Compound; Symmetry; Functional; Result
trigonal Cu2FeIrO4; P-3m1; r2SCAN+U; ΔH_f -0.94 eV/atom
monoclinic K4CuAgSb2; C2/m; r2SCAN+rVV10; stiffness matrix element C46 -0.6 GPa
tetragonal TiMn2C; P4/nmm; r2SCAN meta-GGA; "stiffness matrix element C11 281 GPa; stiffness matrix element C12 81.4 GPa; stiffness matrix element C13 55.7 GPa; stiffness matrix element C33 224 GPa; stiffness matrix element C44 113 GPa; stiffness matrix element C66 160 GPa"
Y2Rh3Ga9; Cmcm; r2SCAN meta-GGA; "Bader partial charge averaged over Y sites 1.62 e; Bader partial charge averaged over Rh sites -1.10 e; Bader partial charge averaged over Ga sites 0.01 e"
tetragonal La2MnRh3As4; P-4m2; r2SCAN meta-GGA; "absolute value of the nuclear quadrupole coupling constant of manganese 2.19 MHz; maximum manganese nuclear quadrupole resonance (NQR) frequency 0.587 MHz"
tetragonal V2CoB2; P4/mbm; r2SCAN meta-GGA; "volume magnetization μ_0M 0.60 T; degree of spin polarisation at the Fermi energy 12 %"
rhombohedral GeBi2Po4; R-3m; r2SCAN+rVV10; "in-plane (ab) hole effective mass 0.096 mₑ; c-axis hole mass m_h,c 0.18 mₑ"
cubic Ra2LuReO6; Fm-3m; r2SCAN meta-GGA; density of states at the Fermi level 0.43 per eV per atom
monoclinic Sr2CaIn2As4; C2/m; HSE06 hybrid DFT; "calculated smallest valence-to-conduction band separation at the same k-point 0.93 eV; calculated band gap with SOC 0.73 eV"
triclinic Cu13Ge2; P-1; r2SCAN meta-GGA; "nearest-neighbour Cu–Cu distance 2.50 angstrom; Cu–Ge nearest-neighbor distance 2.51 angstrom"
Zr2GaTe; Cmcm; r2SCAN+rVV10; "n(Te 5s) per atom summed over filled states 1.7; centroid of the occupied Te 5s PDOS (E_F = 0) -12.24 eV; n(Te 5p) per atom summed over filled states 4.4; centroid of the occupied Te 5p PDOS (E_F = 0) -3.93 eV"
monoclinic NiPt2Sn4; C2/m; r2SCAN meta-GGA; "n(Ni 3d) per atom summed over filled states 8.9; centroid of the occupied Ni 3d PDOS (E_F = 0) -1.93 eV; n(Pt 5d) per atom summed over filled states 9.0; centroid of the occupied Pt 5d PDOS (E_F = 0) -3.61 eV; n(Sn 5s) per atom summed over filled states 1.5; centroid of the occupied Sn 5s PDOS (E_F = 0) -7.29 eV"